Simulation summary

With PET-MAD-S 1.6 (machine-learned potential), we obtain for Cu2LiY3 in P4/mmm, No. 123 an elastic stiffness constant C44 of 29.00 GPa, a VRH Poisson's ratio of 0.262, a longitudinal sound velocity vl (polycrystalline) of 4.105 km/s, a polycrystalline transverse sound velocity of 2.332 km/s and a Debye temperature from elastic constants of 274.7 K.

Calculations on ordered Hg0.2Zn0.8Te in I-4m2, No. 119 with Stillinger-Weber (force field) yield an elastic stiffness constant C44 of 20.66 GPa, a VRH Poisson's ratio of 0.333, a longitudinal sound velocity vl (polycrystalline) of 3.445 km/s, a polycrystalline transverse sound velocity of 1.722 km/s and a Debye temperature from elastic constants of 186.4 K.

Calculations on Al5NiSc3 in P-62m, No. 189 with SevenNet-0 (machine-learned potential) yield an elastic stiffness constant C44 of 44.33 GPa, a VRH Poisson's ratio of 0.330, a longitudinal sound velocity vl (polycrystalline) of 6.368 km/s, a polycrystalline transverse sound velocity of 3.209 km/s and a Debye temperature from elastic constants of 411.2 K.

Calculations on Li2PtCa in P4/mmm, No. 123 with MACE-MPA-0 (machine-learned potential) yield an elastic stiffness constant C44 of 16.17 GPa, a VRH Poisson's ratio of 0.273, a longitudinal sound velocity vl (polycrystalline) of 3.502 km/s, a polycrystalline transverse sound velocity of 1.957 km/s and a Debye temperature from elastic constants of 240.5 K.

Calculations on AgCuTi in I4mm, No. 107 with PET-OMat-S (machine-learned potential) yield an elastic stiffness constant C44 of 67.00 GPa and a VRH Poisson's ratio of 0.384.

Calculations on V2Nb2CN3 in P4mm with PET-OMAD-S (machine-learned potential) yield an elastic stiffness constant C44 of 76.65 GPa, a VRH Poisson's ratio of 0.309, a longitudinal sound velocity vl (polycrystalline) of 7.962 km/s, a polycrystalline transverse sound velocity of 4.182 km/s and a Debye temperature from elastic constants of 652.5 K.

Calculations on ordered Ga0.6Al0.4P0.8Sb0.2 in R3m, No. 160 with PET-OMAD-S (machine-learned potential) yield an elastic stiffness constant C44 of 33.16 GPa, a VRH Poisson's ratio of 0.282, an empirically estimated Vickers hardness of 5.562 GPa, a longitudinal sound velocity vl (polycrystalline) of 5.582 km/s, a polycrystalline transverse sound velocity of 3.077 km/s and a Debye temperature from elastic constants of 365.9 K.

Calculations on CdAuNiSr in R3m, No. 160 with MACE-MPA-0 (machine-learned potential) yield an elastic stiffness constant C44 of 15.46 GPa, a VRH Poisson's ratio of 0.318, a longitudinal sound velocity vl (polycrystalline) of 3.057 km/s, a polycrystalline transverse sound velocity of 1.580 km/s and a Debye temperature from elastic constants of 181.9 K.